Calculated properties

According to DFT-HSE06, interstitial hydrogen in amorphous indium tin oxide (In:Sn = 9:1) (153-atom sample no. 1, Fermi level at the conduction band minimum, against ½H2) (remark: a learned potential made the glass; not checked against measurements) has an E_f at the most stable site (q = +1) of -1.80 eV and a defect formation energy at the lowest-energy site (q = -1, only the hydride counted for q = -1) of 1.51 eV.

According to DFT-HSE06, interstitial hydrogen in amorphous indium titanium oxide (In:Ti = 5:1) (155-atom sample no. 3, Fermi level at the conduction band minimum, against ½H2) (remark: a learned potential made the glass; not checked against measurements) has an E_f at the most stable site (q = +1) of -1.05 eV, a defect formation energy at the lowest-energy site (q = -1, only the hydride counted for q = -1) of 0.78 eV and a formation energy of a hydroxyl with two nearby trapped electrons at the most stable site in charge state -1 of -0.06 eV.

At the DFT-HSE06 level, hydrogen interstitial (H_i) in a-In-W-Zn-O with In:W:Zn = 3:1:2 (155-atom sample no. 3, Fermi level at the conduction band minimum, against ½H2) (remark: a learned potential made the glass; not checked against measurements; includes a lasting rearrangement of the glass) shows a formation energy of a hydroxyl with two nearby trapped electrons at the most stable site in charge state -1 of -0.55 eV.